Calculated properties

r2SCAN with semicore states predicts that an In atom (bonded to 5 O at 2.01 to 2.28 Å) in a-InGaZnO4 at a low density of 5.53 g/cm³ (pristine, quenched model 4) (remark: such values missed their lab check, which had only other elements; a learned potential made the glass) has a quadrupole coupling C_Q of ¹¹⁵In of 362 MHz.
HSE06 on r2SCAN geometries gives an In atom (bonded to 5 O; 2.52 Å from the defect) at interstitial H (charge +1; as a hydroxyl; nearest metals In at 2.5 Å, In at 2.7 Å, In at 2.7 Å, Zn at 2.8 Å and Zn at 2.9 Å) in amorphous indium-zinc oxide (1:1 In:Zn) (remark: such values missed their lab check, which had only other elements; a learned potential made the glass; includes a lasting rearrangement of the glass) a quadrupole coupling C_Q of ¹¹⁵In of 147 MHz.
HSE06 on r2SCAN geometries gives an In atom (neighbours O at 2.03, 2.13, 2.22 and 2.24 Å; H at 1.85 Å; nearest metal Ga at 2.85 Å; 1.85 Å from the defect) at an O vacancy holding one H (charge -1; as H on metal; the missing O was bonded to 1 In, 1 Ga and 2 Zn; nearest metals Zn at 2.0 Å, In at 2.1 Å, Zn at 2.3 Å, Ga at 2.4 Å and Zn at 2.9 Å) in non-crystalline In–Ga–Zn oxide with [In]:[Ga]:[Zn] = 5:1:6 (remark: such values missed their lab check, which had only other elements; a learned potential made the glass; it may ionize in a larger cell; metals trap two of the electrons, and in HSE06 such forms are almost never as stable as charge +1) a quadrupole coupling C_Q of ¹¹⁵In of 130 MHz and a field-gradient asymmetry η of 0.53.
HSE06 on r2SCAN geometries gives an In atom (bonded to 6 O; 3.94 Å from the defect) at an O vacancy holding one H (charge +1; as H on metal; the missing O was bonded to 2 Ga and 1 Zn; nearest metals Ga at 1.8 Å, Zn at 2.1 Å, Ga at 2.3 Å, Zn at 2.9 Å and In at 3.2 Å) in non-crystalline In–Ga–Zn oxide with [In]:[Ga]:[Zn] = 2:1:2 (remark: such values missed their lab check, which had only other elements; a learned potential made the glass; the sign means little, as η is near 1) a quadrupole coupling C_Q of ¹¹⁵In of -214 MHz.